First-principles data

tau-Co₂₁Al₂B₆, V at infinite dilution / DFT-r2SCAN / ΔH_sol(V) -1.23 eV / solution energy of V at the solubility limit 0.07 eV / change in crystal volume on incorporating a single vanadium impurity -0.8 Å³
ordered Ta₀.₅Nb₀.₅C (R3̄m), V at infinite dilution / DFT-r2SCAN / ΔH_sol(V) -0.84 eV / solution energy of V at the solubility limit 0.37 eV / change in crystal volume on incorporating a single vanadium impurity -3.1 Å³
CoRu (Pmma), V at infinite dilution / DFT-r2SCAN / ΔH_sol(V) -1.06 eV / solution energy of V at the solubility limit -0.29 eV / change in crystal volume on incorporating a single vanadium impurity 2.1 Å³
ScZr₃N (Pm3̄m), V at infinite dilution / DFT-r2SCAN / ΔH_sol(V) 0.17 eV / solution energy of V at the solubility limit 0.17 eV / change in crystal volume on incorporating a single vanadium impurity -6.1 Å³
Hf₃TiN (C2/m), V at infinite dilution / DFT-r2SCAN / ΔH_sol(V) 0.41 eV / solution energy of V at the solubility limit 0.41 eV / change in crystal volume on incorporating a single vanadium impurity -2.7 Å³
AlHf₄N₃ (P6₃/mmc), V at infinite dilution / DFT-r2SCAN / ΔH_sol(V) 0.59 eV / solution energy of V at the solubility limit 0.99 eV / change in crystal volume on incorporating a single vanadium impurity -3.6 Å³
Hf₅Si₄ (P4₁2₁2), V at infinite dilution / DFT-r2SCAN / ΔH_sol(V) -0.47 eV / solution energy of V at the solubility limit 0.17 eV / change in crystal volume on incorporating a single vanadium impurity -8.8 Å³
Ti₅N₂ (C2/c), V at infinite dilution / DFT-r2SCAN / ΔH_sol(V) 0.38 eV / solution energy of V at the solubility limit 0.40 eV / change in crystal volume on incorporating a single vanadium impurity -3.0 Å³
beta-zirconium monosilicide, V at infinite dilution / DFT-r2SCAN / ΔH_sol(V) -0.01 eV / solution energy of V at the solubility limit 1.23 eV / change in crystal volume on incorporating a single vanadium impurity -8.2 Å³
Ti2GeSi3 (Pmmn), dilute V solute / DFT-r2SCAN / ΔH_sol(V) -0.59 eV / solution energy of V at the solubility limit 0.71 eV / change in crystal volume on incorporating a single vanadium impurity -3.8 Å³
GaTi₃N₂ (P6₃/mmc), V at infinite dilution / DFT-r2SCAN / ΔH_sol(V) -0.42 eV / solution energy of V at the solubility limit 0.05 eV / change in crystal volume on incorporating a single vanadium impurity -2.4 Å³
Ti2TaC3 (Pnma), dilute V solute / DFT-r2SCAN / ΔH_sol(V) -0.85 eV / solution energy of V at the solubility limit 0.36 eV / change in crystal volume on incorporating a single vanadium impurity -4.5 Å³
Zr₂TiC₃ (P3̄m1), V at infinite dilution / DFT-r2SCAN / ΔH_sol(V) -0.85 eV / solution energy of V at the solubility limit 0.36 eV / change in crystal volume on incorporating a single vanadium impurity -3.1 Å³
Co₅Si₂B (I4/mcm), V at infinite dilution / DFT-r2SCAN / ΔH_sol(V) -0.10 eV / solution energy of V at the solubility limit 1.11 eV / change in crystal volume on incorporating a single vanadium impurity 3.9 Å³
Fe₃Co₄Ge₂ (P3̄m1), V at infinite dilution / DFT-r2SCAN / ΔH_sol(V) -0.38 eV / solution energy of V at the solubility limit 0.36 eV / change in crystal volume on incorporating a single vanadium impurity 3.0 Å³
gamma-pentaniobium trisilicide, V at infinite dilution / DFT-r2SCAN / ΔH_sol(V) -0.42 eV / solution energy of V at the solubility limit 0.11 eV / change in crystal volume on incorporating a single vanadium impurity -6.2 Å³